Calculated properties

gas-phase reaction Cu(EtCp) → Cu + EtCp by a collision-limit estimate on PBE0-D3(BJ) (remark: not checked against measurements) -> log10 of an upper bound on the high-pressure rate constant in s⁻¹ at 200 °C -5.1, log10 of an upper bound on the high-pressure rate constant in s⁻¹ at 300 °C -1.3, log10 of an upper bound on the high-pressure rate constant in s⁻¹ at 400 °C 1.3